Relaxed structures from a DFT study of one CO molecule in amorphous GeSe2

They can include metastable forms, forms that only their symmetry keeps from distorting, and reference structures, such as a clean host or a free molecule. Many lattices were held, and may come from another functional. Learned potentials proposed many of the starting structures, and made any amorphous part.

A cell of the film with one added CO (1 C, 34 Ge, 1 O and 68 Se atoms), relaxed in r2SCAN+rVV10:
104
Lattice="14.4688 0.1733 -0.3084 0.1747 14.6776 0.3222 -0.3135 0.3205 15.156" pbc="T T T"
Ge 10.097 3.659 0.101
Ge 1.408 3.256 0.402
Se 0.653 5.524 0.54
Se 4.048 7.555 0.614
Se 6.253 12.483 0.609
Se 11.497 9.037 0.654
Ge 2.37 9.215 0.676
Ge 14.286 0.92 0.919
Se 12.115 4.701 0.87
Ge 4.703 14.375 0.994
Ge 6.743 2.889 1.273
Se 8.12 9.937 1.601
Se 0.221 13.033 1.642
Se 10.243 13.071 1.612
Se 12.156 1.462 1.88
Se 9.018 2.794 2.016
Se 6.002 5.076 1.974
Se 5.56 1.145 2.304
Se 1.458 1.994 2.422
Ge 10.068 8.718 2.537
Se 1.309 9.514 2.776
Ge 5.548 11.969 2.794
Se 9.317 6.526 2.878
Se 3.63 13.297 2.936
Ge 11.477 5.536 2.989
Se 5.195 9.619 3.116
Ge 9.03 11.693 3.104
Se 13.225 7.112 3.252
Ge 11.533 14.2 3.265
Ge 6.066 4.602 4.307
Ge 3.135 9.644 4.271
Se 10.334 10.148 4.402
Se 7.267 12.589 4.371
Se 9.847 0.248 4.625
Se 13.09 13.032 4.616
Se 11.421 3.953 4.768
Se 7.25 2.61 4.85
Se 3.891 3.995 5.117
Se 2.531 11.575 5.51
Ge 13.204 7.572 5.595
Se 14.212 9.717 5.607
Se 6.96 6.426 5.676
Se 3.361 7.761 5.669
Ge 5.226 2.287 6.074
Ge 11.627 13.846 6.332
Se 4.625 14.737 6.274
Ge 10.505 5.319 6.503
Se 11.01 7.616 6.486
Ge 1.463 8.287 7.003
Se 8.209 5.213 7.198
Se 10.554 11.877 7.197
Se 0.26 6.261 7.357
Se 12.488 0.652 7.466
Ge 3.067 11.353 7.809
Se 5.449 11.531 7.944
Ge 10.37 1.857 8.022
Se 2.071 2.306 7.956
Se 5.921 2.773 8.277
Se 11.689 4.137 8.277
Ge 3.377 14.887 8.303
Se 1.689 13.215 8.378
Se 3.698 5.834 9.02
Se 2.171 9.455 8.953
Ge 3.817 3.456 9.111
Se 12.749 9.292 9.073
Ge 9.775 12.357 9.384
Se 8.08 14.02 9.68
Se 8.827 10.259 9.93
Ge 5.974 12.848 9.857
Se 9.745 6.965 10.259
Se 10.845 1.308 10.395
Se 4.469 14.577 10.405
Ge 11.032 5.003 10.537
Se 11.686 12.954 10.676
Ge 11.862 7.909 10.785
Ge 12.799 10.879 10.829
Se 7.667 3.601 10.938
O 0.895 0.644 10.978
Se 13.059 5.936 11.342
C -0.066 0.252 11.445
Ge 3.677 5.543 11.399
Se 3.619 3.172 11.458
Ge 9.898 3.065 11.578
Se 0.552 11.416 11.575
Se 5.74 11.669 11.905
Ge 7.942 10.875 12.05
Se 1.986 6.921 12.301
Se 11.808 9.519 12.519
Se 5.519 6.396 12.676
Ge 7.071 4.637 12.987
Se 7.917 8.902 13.366
Se 9.304 12.245 13.497
Se 10.376 2.247 13.744
Ge 0.469 11.298 13.927
Se 3.072 0.652 14.041
Se 14.084 2.373 13.995
Se 6.361 2.706 14.121
Se 8.835 5.791 14.081
Se 13.256 12.966 14.507
Se 3.228 4.032 14.634
Ge 2.402 6.27 14.591
Se 0.089 9.019 14.595
Ge 9.263 10.262 14.748
Se 2.647 11.596 14.778

A cell of the film with one added CO (1 C, 34 Ge, 1 O and 68 Se atoms), relaxed in r2SCAN+rVV10:
104
Lattice="14.4688 0.1733 -0.3084 0.1747 14.6776 0.3222 -0.3135 0.3205 15.156" pbc="T T T"
Ge 10.195 3.929 0.027
Ge 1.606 3.024 0.425
Se 11.484 8.907 0.534
Se 6.412 12.385 0.577
Se 0.876 5.282 0.72
Se 4.148 7.421 0.673
Ge 2.462 9.07 0.672
Se 12.22 4.878 0.806
Ge 4.909 14.308 0.931
Ge 6.937 2.824 1.151
Ge -0.002 0.534 1.252
Se 8.188 9.86 1.609
Se 10.317 13.031 1.592
Se 12.304 1.38 1.701
Se 0.356 12.827 1.745
Se 9.236 2.678 1.789
Se 6.222 5.018 1.859
Se 5.789 1.08 2.218
Se 1.66 1.759 2.444
Ge 10.155 8.679 2.502
Se 1.402 9.434 2.766
Ge 5.674 11.908 2.761
Se 3.791 13.282 2.877
Ge 11.64 5.591 2.959
Se 9.448 6.506 2.981
Se 5.279 9.568 3.081
Ge 9.137 11.645 3.079
Se 13.374 7.17 3.237
Ge 11.61 14.221 3.21
Ge 6.154 4.563 4.19
Ge 3.23 9.629 4.251
Se 10.503 10.129 4.334
Se 7.374 12.496 4.371
Se 9.941 0.343 4.548
Se 11.566 3.935 4.633
Se 13.134 13.045 4.592
Se 7.323 2.583 4.786
Se 3.954 3.979 4.939
Se 2.642 11.59 5.455
Se 7.008 6.386 5.601
Ge 13.343 7.627 5.575
Se 14.352 9.768 5.594
Se 3.485 7.786 5.694
Ge 5.279 2.316 5.988
Se 4.669 14.772 6.215
Ge 10.637 5.343 6.318
Ge 11.661 13.886 6.284
Se 11.145 7.64 6.438
Se 8.35 5.188 7.049
Ge 1.584 8.328 7.014
Se 10.491 11.97 7.145
Se 12.549 0.643 7.444
Se 0.367 6.315 7.365
Ge 3.15 11.396 7.767
Ge 3.236 0.255 7.911
Ge 10.469 1.928 7.905
Se 2.093 2.342 7.908
Se 5.527 11.606 7.9
Se 11.866 4.187 8.048
Se 5.965 2.881 8.178
Se 1.744 13.244 8.315
Se 3.669 5.856 9.046
Se 2.285 9.514 8.952
Se 12.812 9.516 8.986
Ge 3.852 3.483 9.052
Ge 9.775 12.439 9.358
Se 8.101 14.114 9.677
Ge 6.01 12.93 9.817
Se 8.819 10.331 9.872
Se 9.83 7.13 10.017
Ge 11.136 5.17 10.184
Se 10.838 1.463 10.313
Se 4.502 14.665 10.337
Ge 11.935 8.043 10.619
Se 11.656 13.048 10.684
Ge 12.825 11.004 10.827
Se 7.734 3.902 10.863
Se 13.143 6.062 11.074
Ge 9.986 3.367 11.335
Se 3.71 3.111 11.39
Ge 3.651 5.48 11.41
Se 0.566 11.542 11.621
Se 5.722 11.753 11.856
Ge 7.889 10.873 11.991
Se 1.957 6.77 12.418
Se 11.874 9.539 12.453
Se 5.444 6.397 12.701
Ge 7.111 4.752 12.989
C 9.714 0.477 13.318
Se 7.778 8.882 13.271
Se 11.067 3.2 13.423
Se 9.3 12.115 13.472
Se 3.338 0.596 13.947
Se 6.582 2.697 13.98
Ge 0.564 11.168 13.95
O 10.851 14.712 14.061
Se -0.119 1.913 14.298
Se 8.651 6.027 14.26
Se 3.394 3.84 14.6
Se 0.183 8.876 14.575
Se 13.366 12.768 14.624
Ge 2.548 6.082 14.666
Ge 9.215 10.122 14.681
Se 2.764 11.433 14.755

A cell of the film (34 Ge and 68 Se atoms), relaxed in r2SCAN+rVV10:
102
Lattice="14.4688 0.1733 -0.3084 0.1747 14.6776 0.3222 -0.3135 0.3205 15.156" pbc="T T T"
Ge 10.189 3.686 0.058
Ge 1.496 3.247 0.333
Se 0.746 5.519 0.48
Se 4.138 7.56 0.555
Se 11.588 9.056 0.601
Ge 2.458 9.217 0.615
Se 6.348 12.49 0.56
Se 12.208 4.723 0.824
Ge 14.365 0.923 0.863
Ge 4.804 14.387 0.949
Ge 6.838 2.903 1.225
Se 8.211 9.946 1.554
Se 0.283 13.036 1.609
Se 10.316 13.092 1.566
Se 12.237 1.481 1.823
Se 6.077 5.082 1.93
Se 9.11 2.826 1.976
Se 5.666 1.152 2.258
Se 1.538 1.998 2.361
Ge 10.162 8.728 2.484
Se 1.392 9.515 2.715
Ge 5.634 11.975 2.743
Se 9.405 6.537 2.825
Ge 11.564 5.55 2.944
Se 3.72 13.307 2.882
Se 5.274 9.625 3.054
Ge 9.117 11.702 3.059
Se 13.305 7.135 3.204
Ge 11.608 14.225 3.215
Ge 3.215 9.648 4.212
Ge 6.144 4.607 4.262
Se 10.432 10.158 4.35
Se 7.349 12.583 4.329
Se 9.921 0.267 4.577
Se 13.164 13.052 4.562
Se 11.525 3.965 4.721
Se 7.326 2.614 4.804
Se 3.966 4.001 5.066
Ge 13.293 7.583 5.549
Se 2.616 11.577 5.459
Se 7.046 6.426 5.631
Se 3.446 7.765 5.609
Se 14.304 9.726 5.558
Ge 5.299 2.292 6.022
Se 4.684 14.748 6.217
Ge 11.701 13.86 6.28
Se 11.102 7.623 6.445
Ge 10.601 5.326 6.457
Ge 1.557 8.293 6.951
Se 8.303 5.214 7.146
Se 10.639 11.88 7.137
Se 0.351 6.268 7.303
Se 12.57 0.657 7.415
Ge 3.154 11.352 7.758
Se 5.535 11.54 7.889
Ge 10.463 1.854 8.01
Se 2.13 2.293 7.964
Se 6.003 2.776 8.222
Se 11.776 4.144 8.235
Se 1.773 13.212 8.331
Ge 3.454 14.886 8.256
Se 2.263 9.455 8.905
Se 3.783 5.83 8.971
Se 12.86 9.311 9.026
Ge 3.904 3.454 9.069
Ge 9.843 12.358 9.318
Se 8.152 14.024 9.604
Ge 6.053 12.851 9.806
Se 8.906 10.26 9.879
Se 9.842 6.984 10.209
Se 10.986 1.327 10.376
Se 4.554 14.585 10.352
Ge 11.129 5.023 10.494
Se 11.744 12.962 10.614
Ge 11.959 7.931 10.732
Ge 12.885 10.906 10.776
Se 7.778 3.593 10.888
Ge 3.773 5.543 11.349
Se 13.157 5.959 11.288
Se 3.728 3.171 11.417
Ge 10.012 3.081 11.543
Se 0.611 11.522 11.53
Se 5.824 11.676 11.855
Ge 8.028 10.885 12
Se 2.081 6.918 12.249
Se 11.899 9.543 12.466
Se 5.621 6.4 12.617
Ge 7.173 4.641 12.931
Se 8.004 8.916 13.319
Se 9.387 12.259 13.446
Se 10.469 2.266 13.715
Se 14.181 2.35 13.926
Ge 0.554 11.314 13.877
Se 3.178 0.68 13.999
Se 8.93 5.809 14.023
Se 6.463 2.716 14.074
Ge 2.497 6.265 14.538
Se 0.182 9.026 14.521
Se 13.329 12.963 14.468
Se 3.323 4.025 14.581
Ge 9.351 10.278 14.7
Se 2.731 11.608 14.731

A cell of the film with one added CO (1 C, 34 Ge, 1 O and 68 Se atoms), relaxed in r2SCAN+rVV10:
104
Lattice="14.2692 0.4928 0.2556 0.4714 14.204 0.0246 0.2429 0.0458 15.202" pbc="T T T"
Se 12.264 1.982 0.247
Ge 5.201 4.447 0.255
Se 3.026 5.344 0.379
Se 10.678 5.387 0.418
Se 6.806 6.162 0.417
Ge 3.233 9.071 0.807
Se 5.497 10.146 0.752
Se 1.743 11.287 0.869
Se 9.354 11.552 0.911
Ge 3.517 13.133 0.942
Se 1.54 0.765 1.498
Se 12.189 9.252 1.679
Ge 10.579 13.463 1.682
Ge 7.944 2.539 1.822
Se 5.545 2.997 2.236
Se 8.86 7.962 2.255
Ge 10.097 9.965 2.491
Se 0.52 6.464 2.638
Se 8.212 0.385 2.705
Ge 4.98 10.671 2.948
Se 12.563 13.329 3.034
Se 8.798 4.286 3.199
Se 4.365 12.954 3.19
Se 3.257 9.109 3.344
Se 5.316 6.816 3.516
Ge 13.09 8.398 3.697
Ge 6.507 4.706 3.879
Ge 7.256 8.172 3.978
Se 3.079 4.527 4.296
Se 6.801 10.431 4.477
Ge 0.937 5.369 4.717
Se 10.009 10.887 4.666
Ge 12.219 11.665 4.73
Se 14.1 10.246 4.772
Se 11.056 1.427 5.097
Se 11.406 7.448 5.085
Se 0.939 13.645 5.342
Se 13.508 4.299 5.515
Se 6.218 3.432 5.877
Se 8.185 7.173 5.96
Ge 3.925 3.884 6.449
Se 4.303 11.984 6.401
Se 10.244 3.163 6.493
Se 0.681 6.858 6.548
Ge 12.811 6.299 6.63
Se 4.522 8.174 6.569
Ge 13.093 14.541 6.614
Se 2.394 2.12 6.756
Se 12.116 12.398 6.988
Ge 2.099 12.479 7.083
Se 5.502 0.665 7.538
Ge 6.725 8.268 7.46
Se 1.45 10.261 7.631
Ge 3.836 10.081 7.772
Se 7.321 10.539 7.932
Se 9.474 14.054 8.256
Se 4.019 5.293 8.362
Ge 10.296 1.841 8.467
Ge 3.399 1 8.576
Se 11.531 6.09 8.61
Se 12.608 1.329 8.725
Ge 12.694 9.974 8.783
Se 0.459 3.833 8.988
Se 2.236 13.594 9.187
Ge 7.074 0.674 9.311
Se 6.926 7.413 9.662
Se 10.412 9.883 9.737
Ge 2.617 4.17 9.94
Se 7.344 2.904 10.122
Ge 6.585 9.765 10.073
Se 4.248 10.24 10.099
Ge 13.263 5.887 10.269
Se 13.385 11.831 10.325
Se 9.679 2.966 10.449
Se 14.1 8.142 10.524
Se 3.644 2.138 10.641
Se 6.38 13.238 10.577
Ge 11.325 11.332 11.294
Se 2.637 5.604 11.82
Se 10.092 13.246 12.044
Se 12.351 4.657 12.063
Se 7.641 10.157 12.175
Se 8.858 5.795 12.304
Ge 7.84 12.543 12.319
Se 1.685 9.525 12.472
C 5.406 6.913 12.823
Se 10.151 7.757 12.79
Ge 13.822 9.034 12.777
O 5.114 8.014 12.88
Se 0.969 13.507 12.987
Se 4.342 11.447 13.087
Se 11.87 10.209 13.399
Se 0.88 2.958 13.463
Se 5.169 3.015 13.638
Ge 2.978 4.029 13.613
Ge 11.875 6.358 13.663
Ge 2.081 11.524 13.695
Ge 4.749 13.78 13.757
Se 13.946 7.281 14.351
Se 7.166 13.449 14.363
Ge 8.83 5.043 14.547
Ge 0.547 0.935 14.721
Se 8.483 2.684 14.67
Se 11.715 14.359 14.847

A cell of the film with one added CO (1 C, 34 Ge, 1 O and 68 Se atoms), relaxed in r2SCAN+rVV10:
104
Lattice="14.2692 0.4928 0.2556 0.4714 14.204 0.0246 0.2429 0.0458 15.202" pbc="T T T"
Ge 5.123 4.383 0.301
Se 6.658 6.159 0.272
Se 2.921 5.203 0.448
Se 10.562 5.387 0.374
Ge 3.286 9.056 0.833
Se 5.52 10.182 0.791
Se 1.739 11.236 0.873
Se 9.341 11.545 0.944
Ge 3.481 13.106 0.915
Se 1.465 0.727 1.409
Se 12.204 9.223 1.705
Ge 10.568 13.467 1.677
Ge 7.947 2.558 1.826
O 13.745 4.035 2.04
Se 5.557 3.005 2.303
Se 8.845 7.981 2.261
C 12.703 4.061 2.502
Ge 10.115 9.96 2.508
Se 8.214 0.401 2.705
Se 0.626 6.592 2.749
Ge 4.982 10.713 2.979
Se 12.565 13.363 3.008
Se 8.816 4.33 3.161
Se 4.322 12.991 3.173
Se 3.277 9.128 3.368
Se 5.341 6.842 3.532
Ge 13.128 8.464 3.751
Ge 6.544 4.741 3.898
Ge 7.263 8.218 3.994
Se 3.113 4.573 4.338
Se 6.811 10.479 4.503
Se 10.038 10.897 4.68
Ge 12.23 11.726 4.731
Ge 1.002 5.455 4.812
Se 14.131 10.341 4.761
Se 11.1 1.485 5.081
Se 11.459 7.495 5.143
Se 0.962 13.71 5.337
Se 13.599 4.362 5.627
Se 6.275 3.47 5.903
Se 8.196 7.22 5.974
Se 4.303 12.007 6.39
Se 10.261 3.192 6.49
Ge 3.983 3.919 6.477
Se 4.505 8.203 6.549
Ge 13.118 14.593 6.611
Ge 12.854 6.358 6.702
Se 0.715 6.931 6.652
Se 2.449 2.158 6.761
Se 12.143 12.451 6.991
Ge 2.11 12.531 7.079
Se 5.536 0.647 7.523
Ge 6.702 8.281 7.465
Se 1.434 10.324 7.622
Ge 3.817 10.106 7.761
Se 7.286 10.548 7.964
Se 9.49 14.052 8.236
Se 4.066 5.343 8.379
Ge 10.296 1.849 8.454
Ge 3.444 1.019 8.57
Se 11.557 6.055 8.649
Se 12.616 1.368 8.727
Ge 12.701 9.952 8.787
Se 0.542 3.821 9.074
Se 2.258 13.639 9.184
Ge 7.086 0.641 9.312
Se 6.865 7.407 9.664
Se 10.406 9.845 9.699
Ge 2.715 4.206 9.989
Ge 6.528 9.751 10.087
Se 4.195 10.253 10.097
Se 7.333 2.852 10.179
Ge 13.288 5.853 10.302
Se 13.369 11.804 10.341
Se 9.678 2.955 10.442
Se 14.108 8.108 10.549
Se 3.766 2.159 10.622
Se 6.372 13.194 10.553
Ge 11.298 11.285 11.277
Se 2.872 5.601 11.899
Se 12.303 4.608 12.048
Se 10.051 13.193 11.995
Se 8.8 5.754 12.236
Se 7.581 10.101 12.193
Ge 7.806 12.489 12.314
Se 1.658 9.446 12.5
Se 10.095 7.716 12.72
Ge 13.785 8.982 12.796
Se 0.959 13.401 12.925
Se 4.339 11.338 13.104
Se 0.862 2.893 13.336
Se 11.818 10.149 13.386
Ge 2.947 3.941 13.641
Ge 11.802 6.319 13.625
Se 5.107 2.869 13.749
Ge 2.073 11.449 13.7
Ge 4.731 13.697 13.72
Se 13.882 7.202 14.34
Se 7.146 13.416 14.35
Ge 8.726 5.027 14.486
Ge 0.504 0.878 14.609
Se 8.434 2.662 14.668
Se 11.66 14.246 14.78
Se 12.434 1.965 15.206

A cell of the film with one added CO (1 C, 34 Ge, 1 O and 68 Se atoms), relaxed in r2SCAN+rVV10:
104
Lattice="14.2692 0.4928 0.2556 0.4714 14.204 0.0246 0.2429 0.0458 15.202" pbc="T T T"
Se 12.297 1.941 0.285
Ge 5.172 4.404 0.271
Se 6.716 6.171 0.29
Se 2.993 5.278 0.414
Se 10.638 5.392 0.393
Se 5.509 10.154 0.826
Ge 3.262 9.05 0.871
Se 1.747 11.25 0.935
Se 9.343 11.534 0.932
Ge 3.526 13.101 0.969
Se 1.598 0.785 1.504
Se 12.186 9.243 1.681
Ge 10.583 13.441 1.677
Ge 7.957 2.54 1.802
Se 5.566 2.991 2.261
Se 8.84 7.961 2.27
Ge 10.097 9.949 2.508
Se 0.535 6.465 2.623
Se 8.216 0.383 2.683
Ge 4.981 10.67 3.019
Se 12.577 13.296 3.013
Se 8.813 4.325 3.13
Se 4.364 12.957 3.222
Se 3.265 9.095 3.401
Se 5.338 6.814 3.549
Ge 13.092 8.38 3.69
Ge 6.538 4.71 3.883
Ge 7.267 8.178 4.019
Se 3.111 4.524 4.28
Se 6.812 10.436 4.532
Ge 0.968 5.367 4.696
Se 10.017 10.876 4.682
Ge 12.227 11.653 4.729
Se 14.089 10.216 4.795
Se 11.03 1.418 4.948
Se 11.415 7.403 5.065
Se 0.965 13.672 5.261
Se 13.554 4.286 5.499
Se 6.258 3.431 5.88
Se 8.186 7.195 6.011
Se 10.153 3.141 6.332
Ge 3.963 3.9 6.44
Se 4.287 12.004 6.399
Se 0.707 6.852 6.529
Ge 13.094 14.592 6.472
Ge 12.842 6.282 6.612
Se 4.494 8.207 6.582
Se 2.427 2.144 6.749
Ge 2.078 12.52 7.048
Se 12.16 12.452 6.962
Se 5.522 0.623 7.538
Ge 6.694 8.283 7.487
Se 1.418 10.309 7.614
Ge 3.803 10.115 7.785
Se 7.285 10.551 7.976
Ge 10.273 1.888 8.344
Se 4.067 5.317 8.348
Se 9.505 14.052 8.28
Se 12.617 1.463 8.535
Ge 3.419 1.009 8.563
Se 11.576 6.045 8.593
Ge 12.677 10.014 8.796
Se 0.528 3.858 9.038
Se 2.204 13.645 9.149
Ge 7.087 0.663 9.319
Se 6.853 7.418 9.689
Se 10.39 9.907 9.739
Ge 2.701 4.202 9.963
Se 7.313 2.921 10.07
Ge 6.526 9.765 10.103
Se 4.196 10.285 10.12
Se 9.655 3.083 10.29
Ge 13.299 5.91 10.266
Se 13.351 11.877 10.34
Se 14.108 8.17 10.522
Se 3.712 2.146 10.623
Se 6.382 13.228 10.591
Ge 11.3 11.343 11.309
C 12.997 1.519 11.584
O 11.976 1.147 11.928
Se 2.851 5.618 11.86
Se 12.329 4.697 12.039
Se 10.043 13.222 12.092
Se 7.578 10.112 12.21
Se 8.844 5.794 12.269
Ge 7.806 12.5 12.355
Se 1.666 9.519 12.478
Se 10.116 7.769 12.774
Ge 13.805 9.033 12.783
Se 1.138 13.487 13.022
Se 4.38 11.321 13.156
Se 11.85 10.203 13.404
Se 0.869 2.95 13.458
Ge 2.975 3.991 13.628
Ge 11.844 6.378 13.65
Se 5.132 2.913 13.703
Ge 2.119 11.456 13.767
Ge 4.747 13.692 13.762
Se 13.929 7.268 14.338
Se 7.155 13.412 14.4
Ge 8.794 5.044 14.512
Se 8.476 2.68 14.649
Ge 0.587 0.927 14.74
Se 11.723 14.344 14.85

A cell of the film with one added CO (1 C, 34 Ge, 1 O and 68 Se atoms), relaxed in r2SCAN+rVV10:
104
Lattice="14.2692 0.4928 0.2556 0.4714 14.204 0.0246 0.2429 0.0458 15.202" pbc="T T T"
Se 12.308 1.979 0.249
Ge 5.21 4.427 0.283
Se 6.764 6.184 0.298
Se 10.669 5.41 0.388
Se 3.045 5.33 0.466
Ge 3.16 9.063 0.792
Se 5.424 10.138 0.762
Se 9.413 11.531 0.845
Se 1.683 11.305 0.853
Ge 3.512 13.092 0.961
Se 1.611 0.805 1.491
Ge 10.675 13.438 1.557
Se 12.21 9.225 1.663
Ge 8.006 2.568 1.753
Se 5.604 2.957 2.236
Se 8.85 7.955 2.188
Ge 10.109 9.941 2.446
Se 8.309 0.385 2.529
Se 0.514 6.44 2.648
Ge 4.91 10.595 2.974
Se 12.599 13.335 2.996
Se 8.821 4.301 3.175
Se 4.265 12.868 3.238
Se 3.189 9.025 3.326
Se 5.335 6.739 3.492
Ge 13.099 8.397 3.698
Ge 6.531 4.661 3.884
Ge 7.26 8.114 3.93
Se 3.078 4.496 4.335
Se 6.772 10.349 4.455
Se 9.994 10.884 4.606
Ge 0.94 5.361 4.734
Ge 12.201 11.669 4.684
Se 14.093 10.264 4.756
C 7.022 14.072 4.987
Se 11.051 1.431 5.098
Se 11.408 7.47 5.092
O 7.572 13.181 5.437
Se 0.947 13.638 5.354
Se 13.504 4.305 5.546
Se 6.23 3.456 5.917
Se 8.194 7.14 5.924
Se 10.236 3.154 6.504
Ge 3.927 3.873 6.496
Se 0.683 6.872 6.547
Se 4.509 8.153 6.54
Se 4.362 12.019 6.499
Ge 12.809 6.316 6.637
Ge 13.091 14.534 6.611
Se 2.378 2.12 6.807
Se 12.063 12.405 6.947
Ge 2.123 12.486 7.102
Ge 6.722 8.229 7.42
Se 1.463 10.261 7.6
Se 5.446 0.835 7.702
Ge 3.842 10.055 7.762
Se 7.319 10.496 7.917
Se 9.446 14.063 8.307
Se 4.089 5.256 8.423
Ge 10.292 1.834 8.485
Se 11.527 6.103 8.613
Ge 3.314 1.041 8.692
Se 12.608 1.322 8.721
Ge 12.685 10.026 8.74
Se 0.497 3.9 9.029
Se 2.194 13.571 9.228
Ge 7.071 0.673 9.421
Se 6.94 7.353 9.615
Se 10.406 9.9 9.71
Ge 2.64 4.235 10.026
Ge 6.585 9.693 10.052
Se 4.247 10.154 10.092
Se 7.391 2.885 10.264
Ge 13.261 5.931 10.271
Se 13.364 11.873 10.297
Se 9.732 2.952 10.49
Se 14.111 8.172 10.504
Se 6.361 13.184 10.592
Se 3.509 2.148 10.771
Ge 11.318 11.339 11.276
Se 2.829 5.691 11.888
Se 12.365 4.69 12.061
Se 10.047 13.205 12.076
Se 8.887 5.843 12.248
Se 7.596 10.066 12.179
Ge 7.806 12.459 12.336
Se 1.667 9.587 12.416
Se 10.179 7.802 12.77
Ge 13.83 9.054 12.752
Se 1.083 13.597 12.961
Se 4.336 11.417 13.088
Se 11.883 10.229 13.383
Se 0.864 3.051 13.525
Se 5.142 2.987 13.682
Ge 2.986 4.073 13.665
Ge 11.89 6.394 13.653
Ge 2.075 11.552 13.687
Ge 4.755 13.744 13.777
Se 13.973 7.301 14.325
Se 7.164 13.389 14.376
Ge 8.833 5.08 14.482
Se 8.507 2.72 14.603
Ge 0.603 0.985 14.728
Se 11.818 14.358 14.74

A cell of the film with one added CO (1 C, 34 Ge, 1 O and 68 Se atoms), relaxed in r2SCAN+rVV10:
104
Lattice="14.2692 0.4928 0.2556 0.4714 14.204 0.0246 0.2429 0.0458 15.202" pbc="T T T"
Se 12.289 1.899 0.233
Ge 5.238 4.363 0.245
Se 3.064 5.263 0.366
Se 10.722 5.314 0.394
Se 6.846 6.078 0.394
Se 5.52 10.073 0.743
Ge 3.263 8.985 0.794
Se 1.765 11.195 0.858
Se 9.385 11.471 0.89
Ge 3.537 13.04 0.947
Se 1.56 0.677 1.502
Se 12.223 9.179 1.657
Ge 10.61 13.38 1.661
Ge 7.987 2.46 1.805
Se 5.588 2.915 2.225
Se 8.897 7.882 2.229
Ge 10.13 9.886 2.467
Se 0.551 6.389 2.615
Se 8.248 0.304 2.688
Ge 5.003 10.581 2.943
Se 12.595 13.25 3.014
Se 8.844 4.204 3.185
Se 4.377 12.86 3.197
Se 3.284 9.013 3.331
Se 5.359 6.732 3.492
Ge 13.122 8.323 3.675
Ge 6.553 4.628 3.863
Ge 7.295 8.09 3.954
Se 3.116 4.462 4.279
Se 6.834 10.345 4.46
Se 10.036 10.808 4.643
Ge 0.968 5.292 4.693
Se 14.131 10.173 4.746
Ge 12.246 11.586 4.707
Se 11.091 1.344 5.084
Se 11.438 7.375 5.064
Se 0.977 13.56 5.325
Se 13.538 4.22 5.484
Se 6.254 3.37 5.867
Se 8.223 7.092 5.936
Ge 3.96 3.823 6.433
Se 4.349 11.894 6.402
Se 10.274 3.069 6.488
Se 0.709 6.779 6.524
Se 4.557 8.085 6.537
Ge 12.841 6.218 6.606
Ge 13.131 14.456 6.597
Se 2.435 2.05 6.731
Se 12.141 12.317 6.965
Ge 2.139 12.392 7.066
Ge 6.758 8.18 7.434
Se 5.539 0.592 7.512
Se 1.481 10.176 7.609
Ge 3.864 9.982 7.753
Se 7.346 10.45 7.916
Se 9.503 13.953 8.236
Se 4.039 5.232 8.349
Ge 3.435 0.921 8.549
Ge 10.328 1.737 8.456
Se 11.567 6.005 8.588
Se 12.643 1.237 8.711
Ge 12.725 9.908 8.744
Se 0.496 3.749 8.966
Se 2.277 13.513 9.166
Ge 7.103 0.573 9.291
Se 6.964 7.317 9.634
Se 10.442 9.801 9.698
Ge 2.652 4.09 9.924
Se 7.376 2.796 10.123
Ge 6.613 9.665 10.054
Se 4.272 10.117 10.081
Ge 13.304 5.809 10.244
Se 13.408 11.756 10.299
Se 9.713 2.855 10.442
Se 14.146 8.062 10.49
Se 3.687 2.059 10.615
Se 6.398 13.139 10.551
Ge 11.347 11.25 11.26
Se 2.67 5.518 11.809
Se 12.401 4.579 12.041
Se 10.11 13.156 12.022
Se 7.668 10.059 12.155
Se 8.904 5.699 12.279
Ge 7.858 12.448 12.297
Se 1.713 9.462 12.438
Ge 13.855 8.961 12.738
C 5.44 6.859 12.818
Se 10.189 7.669 12.756
O 5.109 7.94 12.969
Se 0.999 13.429 12.983
Se 4.368 11.379 13.07
Se 11.896 10.124 13.362
Se 0.913 2.875 13.461
Se 5.206 2.931 13.628
Ge 3.013 3.943 13.602
Ge 11.918 6.282 13.636
Ge 2.109 11.445 13.686
Ge 4.775 13.701 13.766
Se 13.985 7.216 14.32
Se 7.198 13.364 14.341
Ge 8.874 4.962 14.525
Ge 0.576 0.852 14.72
Se 8.527 2.602 14.654
Se 11.748 14.272 14.828
